Calculated properties

compound  symmetry  method  remark  ω_max(Γ) [cm^-1]
monoclinic ZrSnS2Se2  Pm  rev-vdW-DF2  without LO-TO splitting  315
rhombohedral GeBiSbSe4  R3m  DFT-LDA  without LO-TO splitting  209
Bi4AsTe4I  C2/m  SevenNet-0 (machine-learned potential)  without LO-TO splitting  132
Hf2ZrS3Se3  Cm  PET-OMAD-S+D3(BJ) (machine-learned potential)  without LO-TO splitting  316
orthorhombic InGaAlP3  Imm2  r²SCAN  without LO-TO splitting  434
orthorhombic TaNbAsP  Imm2  PET-OMAD-S (machine-learned potential)  without LO-TO splitting  371
monoclinic SnPtS4  P2/m  SevenNet-l3i5+D3(BJ) (machine-learned potential)  without LO-TO splitting  316
PbSnSSe  R3m  GGA-PBEsol  without LO-TO splitting  183
monoclinic HfSnS2Se2  P2/m  PBE+D3(BJ)  without LO-TO splitting  303
orthorhombic HfZrNbN3  Imm2  PET-OMAD-S (machine-learned potential)  without LO-TO splitting  556
TiVSi4  Amm2  MACE-MPA-0 (machine-learned potential)  without LO-TO splitting  418
orthorhombic PtPd2Ni3Si3  Amm2  MACE-MPA-0 (machine-learned potential)  without LO-TO splitting  361